DFT results

* Nd2Ir2O7 (Imm2), (121) surface: r2SCAN surface energy 1.45 J/m²
* Mg4AgP3 (Imm2), (132) surface: r2SCAN surface energy 0.67 J/m²
* CoAl₃ (100) (C2/m, #12), no spin: r2SCAN surface energy 1.61 J/m²
* barium sulfate (BaSO₄) (I4₁/amd, #141), (116) slab: r2SCAN (remark: perhaps lowered by a distortion) surface energy 0.49 J/m²
* V₆TcRu (001) (I4/mmm, #139): r2SCAN surface energy 3.62 J/m²
* Mn₂Fe₇Si₃ (0001) (P-3m1, #164): r2SCAN surface energy 2.11 J/m²
* In₃AlO₆ (011) (Pna2₁, #33): r2SCAN (remark: may be polar) surface energy 1.24 J/m²
* yttrium hexaboride (YB₆) (Pm-3m, #221), (110) slab: r2SCAN surface energy 1.65 J/m²